| Compound | Symmetry | Functional | net spin moment [μ_B/atom] |
|---|---|---|---|
| LiAg2PdBr6 | #1 | r2SCAN+rVV10 | 0.00 |
| Ba2PuAmO6 | #71 | r2SCAN+U | 0.90 |
| MgMnO2 | P21/m | r2SCAN+U | 0.00 |
| ScTaFe2 | #225 | r²SCAN | 0.00 |
| Gd(SeO3)F | #2 | r²SCAN | 1.17 |
| Na5GdMo4O16 | #88 | r²SCAN | 0.27 |
| TaFe4In | #216 | r²SCAN | 1.34 |
| Zr2MnIr | #123 | r²SCAN | 0.54 |
| FeRh4CuIn2 | #123 | r²SCAN | 0.61 |
| Li2CdNpF8 | #82 | r²SCAN | 0.25 |
| Al2TiI6Br2 | #12 | r2SCAN+U+rVV10 | 0.00 |
| VI2Br | C2/m | r2SCAN+U+rVV10 | 0.50 |